{"formula": "neutral Ca atom interacting with a neutral La atom in vacuum", "case": "lowest state found, referenced to the free atoms", "xc": "scalar-relativistic ωB97M-V", "remark": "not checked against measurements", "E_int at R = 2 Å [eV]": 4.813, "E_int at R = 2.2 Å [eV]": 2.248, "E_int at R = 2.4 Å [eV]": 1.145, "E_int at R = 2.6 Å [eV]": 0.537, "E_int at R = 2.8 Å [eV]": 0.158}
{"formula": "neutral Ne atom interacting with a neutral Te atom in vacuum", "case": "lowest state found, referenced to the free atoms", "xc": "scalar-relativistic PBE0", "remark": "not checked against measurements", "E_int at R = 1.1 Å [eV]": 55.35, "E_int at R = 1.2 Å [eV]": 34.95, "E_int at R = 1.3 Å [eV]": 22.45, "E_int at R = 1.4 Å [eV]": 14.70, "E_int at R = 1.5 Å [eV]": 9.847, "E_int at R = 1.6 Å [eV]": 6.772}
{"formula": "an isolated pair of neutral V and Zn atoms", "case": "lowest electronic state found, relative to the separate atoms", "xc": "scalar-relativistic r²SCAN", "remark": "not checked against measurements; r2SCAN's free V atom has a configuration that isn't the lowest in CCSD(T)", "E_int at R = 1.5 Å [eV]": 10.36, "E_int at R = 1.6 Å [eV]": 6.916, "E_int at R = 1.8 Å [eV]": 2.970, "E_int at R = 2 Å [eV]": 0.940, "E_int at R = 2.2 Å [eV]": -0.035, "E_int at R = 2.4 Å [eV]": -0.430}
{"formula": "neutral O atom interacting with a neutral Y atom in vacuum", "case": "lowest state found, referenced to the free atoms", "xc": "scalar-relativistic LDA", "remark": "not checked against measurements", "E_int at R = 0.45 Å [eV]": 877.6, "E_int at R = 0.5 Å [eV]": 652.6, "E_int at R = 0.6 Å [eV]": 376.5, "E_int at R = 0.7 Å [eV]": 217.0, "E_int at R = 0.8 Å [eV]": 122.6, "E_int at R = 0.9 Å [eV]": 67.84}
{"formula": "an isolated pair of neutral Sc and Br atoms", "case": "lowest electronic state found, relative to the separate atoms", "xc": "scalar-relativistic r²SCAN", "remark": "not checked against measurements", "E_int at R = 2 Å [eV]": -2.555, "E_int at R = 2.2 Å [eV]": -4.058}
{"formula": "neutral H atom interacting with a neutral He atom in vacuum", "case": "lowest state found, referenced to the free atoms", "xc": "scalar-relativistic LDA", "remark": "not checked against measurements", "E_int at R = 1.2 Å [eV]": 0.868, "E_int at R = 1.3 Å [eV]": 0.629, "E_int at R = 1.4 Å [eV]": 0.451, "E_int at R = 1.5 Å [eV]": 0.318, "E_int at R = 1.6 Å [eV]": 0.221, "E_int at R = 1.8 Å [eV]": 0.098}
{"formula": "neutral Tc atom interacting with a neutral Pt atom in vacuum", "case": "lowest state found, referenced to the free atoms", "xc": "scalar-relativistic r²SCAN", "remark": "not checked against measurements; r2SCAN's free Tc atom has a configuration that isn't the lowest in CCSD(T); lacks spin-orbit coupling, which matters here", "E_int at R = 1.1 Å [eV]": 149.9, "E_int at R = 1.2 Å [eV]": 91.20, "E_int at R = 1.3 Å [eV]": 54.86, "E_int at R = 1.4 Å [eV]": 32.43, "E_int at R = 1.5 Å [eV]": 18.62, "E_int at R = 1.6 Å [eV]": 10.18}
{"formula": "neutral Ar atom interacting with a neutral Nb atom in vacuum", "case": "lowest state found, referenced to the free atoms", "xc": "scalar-relativistic Hartree-Fock", "remark": "not checked against measurements", "E_int at R = 0.25 Å [eV]": 8006.7, "E_int at R = 0.3 Å [eV]": 5276.4, "E_int at R = 0.35 Å [eV]": 3687.2, "E_int at R = 0.4 Å [eV]": 2588.8, "E_int at R = 0.45 Å [eV]": 1842.4, "E_int at R = 0.5 Å [eV]": 1353.0}
{"formula": "neutral Kr atom interacting with a neutral Bi atom in vacuum", "case": "lowest state found, referenced to the free atoms", "xc": "scalar-relativistic PBE0", "remark": "not checked against measurements; lacks spin-orbit coupling, which matters here", "E_int at R = 1.8 Å [eV]": 14.90, "E_int at R = 2 Å [eV]": 7.645, "E_int at R = 2.2 Å [eV]": 4.130, "E_int at R = 2.4 Å [eV]": 2.472, "E_int at R = 2.6 Å [eV]": 1.736, "E_int at R = 2.8 Å [eV]": 0.976}
{"formula": "neutral Ca atom interacting with a neutral Fe atom in vacuum", "case": "lowest state found, referenced to the free atoms", "xc": "scalar-relativistic CCSD(T)", "remark": "not checked against measurements", "E_int at R = 0.5 Å [eV]": 993.4, "E_int at R = 0.6 Å [eV]": 532.0, "E_int at R = 0.7 Å [eV]": 287.5, "E_int at R = 0.8 Å [eV]": 164.0, "E_int at R = 0.9 Å [eV]": 98.30, "E_int at R = 1 Å [eV]": 60.97}
{"formula": "an isolated pair of neutral Ti and Cr atoms", "case": "lowest electronic state found, relative to the separate atoms", "xc": "scalar-relativistic PBE0", "remark": "not checked against measurements", "E_int at R = 0.2 Å [eV]": 9934.8, "E_int at R = 0.25 Å [eV]": 6169.7, "E_int at R = 0.3 Å [eV]": 3971.0, "E_int at R = 0.35 Å [eV]": 2654.0, "E_int at R = 0.4 Å [eV]": 1848.6, "E_int at R = 0.45 Å [eV]": 1339.3}
{"formula": "neutral Sn atom interacting with a neutral Xe atom in vacuum", "case": "lowest state found, referenced to the free atoms", "xc": "scalar-relativistic CCSD(T)", "remark": "not checked against measurements", "E_int at R = 0.8 Å [eV]": 782.0, "E_int at R = 0.9 Å [eV]": 499.5, "E_int at R = 1 Å [eV]": 320.0, "E_int at R = 1.1 Å [eV]": 209.0, "E_int at R = 1.2 Å [eV]": 140.1, "E_int at R = 1.3 Å [eV]": 96.26}
{"formula": "neutral Li atom interacting with a neutral I atom in vacuum", "case": "lowest state found, referenced to the free atoms", "xc": "scalar-relativistic ωB97M-V", "remark": "not checked against measurements", "E_int at R = 0.8 Å [eV]": 88.38, "E_int at R = 0.9 Å [eV]": 57.56, "E_int at R = 1 Å [eV]": 38.81, "E_int at R = 1.1 Å [eV]": 26.72, "E_int at R = 1.2 Å [eV]": 18.34, "E_int at R = 1.3 Å [eV]": 12.18}
{"formula": "neutral Sc atom interacting with a neutral Ba atom in vacuum", "case": "lowest state found, referenced to the free atoms", "xc": "scalar-relativistic r²SCAN", "remark": "not checked against measurements", "E_int at R = 0.6 Å [eV]": 1066.3, "E_int at R = 0.7 Å [eV]": 633.7, "E_int at R = 0.8 Å [eV]": 404.0, "E_int at R = 0.9 Å [eV]": 269.7, "E_int at R = 1 Å [eV]": 181.9, "E_int at R = 1.1 Å [eV]": 121.2}
{"formula": "neutral Mg atom interacting with a neutral Ir atom in vacuum", "case": "lowest state found, referenced to the free atoms", "xc": "scalar-relativistic CCSD(T)", "remark": "not checked against measurements", "E_int at R = 0.8 Å [eV]": 272.5}
{"formula": "an isolated pair of neutral Mo and Bi atoms", "case": "lowest electronic state found, relative to the separate atoms", "xc": "scalar-relativistic MP2", "remark": "not checked against measurements", "E_int at R = 1.1 Å [eV]": 199.1}
{"formula": "neutral N atom interacting with a neutral Bi atom in vacuum", "case": "lowest state found, referenced to the free atoms", "xc": "scalar-relativistic CCSD(T)", "remark": "not checked against measurements", "E_int at R = 0.3 Å [eV]": 3732.7, "E_int at R = 0.35 Å [eV]": 2527.8, "E_int at R = 0.4 Å [eV]": 1779.7, "E_int at R = 0.45 Å [eV]": 1290.2, "E_int at R = 0.5 Å [eV]": 953.3, "E_int at R = 0.6 Å [eV]": 539.4}
{"formula": "neutral O atom interacting with a neutral Ge atom in vacuum", "case": "lowest state found, referenced to the free atoms", "xc": "scalar-relativistic CCSD(T)", "remark": "not checked against measurements", "E_int at R = 0.45 Å [eV]": 700.6, "E_int at R = 0.5 Å [eV]": 509.2, "E_int at R = 0.6 Å [eV]": 285.7, "E_int at R = 0.7 Å [eV]": 170.1, "E_int at R = 0.8 Å [eV]": 103.2, "E_int at R = 0.9 Å [eV]": 59.08}
{"formula": "an isolated pair of neutral Tc atoms", "case": "lowest electronic state found, relative to the separate atoms", "xc": "scalar-relativistic LDA", "remark": "not checked against measurements", "E_int at R = 0.7 Å [eV]": 887.9, "E_int at R = 0.8 Å [eV]": 518.3, "E_int at R = 0.9 Å [eV]": 299.4, "E_int at R = 1 Å [eV]": 174.0, "E_int at R = 1.1 Å [eV]": 101.0, "E_int at R = 1.2 Å [eV]": 57.04}
{"formula": "neutral Y atom interacting with a neutral Te atom in vacuum", "case": "lowest state found, referenced to the free atoms", "xc": "scalar-relativistic MP2", "remark": "not checked against measurements", "E_int at R = 0.9 Å [eV]": 383.2, "E_int at R = 1 Å [eV]": 252.1, "E_int at R = 1.1 Å [eV]": 170.9, "E_int at R = 1.2 Å [eV]": 117.1, "E_int at R = 1.3 Å [eV]": 80.30, "E_int at R = 1.4 Å [eV]": 55.25}
{"formula": "an isolated pair of neutral Fe and Ir atoms", "case": "lowest electronic state found, relative to the separate atoms", "xc": "scalar-relativistic CCSD(T)", "remark": "not checked against measurements; lacks spin-orbit coupling, which matters here", "E_int at R = 1 Å [eV]": 139.5, "E_int at R = 1.1 Å [eV]": 82.63, "E_int at R = 1.2 Å [eV]": 48.56, "E_int at R = 1.3 Å [eV]": 28.22, "E_int at R = 1.4 Å [eV]": 16.19, "E_int at R = 1.5 Å [eV]": 9.630}
{"formula": "neutral Cl atom interacting with a neutral V atom in vacuum", "case": "lowest state found, referenced to the free atoms", "xc": "scalar-relativistic r²SCAN", "remark": "not checked against measurements; r2SCAN's free V atom has a configuration that isn't the lowest in CCSD(T)", "E_int at R = 1.4 Å [eV]": 10.48, "E_int at R = 1.5 Å [eV]": 5.246, "E_int at R = 1.6 Å [eV]": 1.548, "E_int at R = 1.8 Å [eV]": -2.548, "E_int at R = 2 Å [eV]": -4.117}
{"formula": "neutral Si atom interacting with a neutral Ir atom in vacuum", "case": "lowest state found, referenced to the free atoms", "xc": "scalar-relativistic LDA", "remark": "not checked against measurements; lacks spin-orbit coupling, which matters here", "E_int at R = 0.9 Å [eV]": 185.0, "E_int at R = 1 Å [eV]": 113.5, "E_int at R = 1.1 Å [eV]": 68.23, "E_int at R = 1.2 Å [eV]": 40.23, "E_int at R = 1.3 Å [eV]": 22.64, "E_int at R = 1.4 Å [eV]": 11.38}
{"formula": "an isolated pair of neutral F and Si atoms", "case": "lowest electronic state found, relative to the separate atoms", "xc": "scalar-relativistic LDA", "remark": "not checked against measurements", "E_int at R = 0.35 Å [eV]": 854.3, "E_int at R = 0.4 Å [eV]": 603.2, "E_int at R = 0.45 Å [eV]": 439.8, "E_int at R = 0.5 Å [eV]": 330.7, "E_int at R = 0.6 Å [eV]": 203.6, "E_int at R = 0.7 Å [eV]": 128.7}